Within r2SCAN+rVV10, Mg<sub>5</sub>Se<sub>3</sub>S<sub>2</sub> (space group Cmc2<sub>1</sub>) is found to have a formation energy per atom of -1.53 eV atom⁻¹.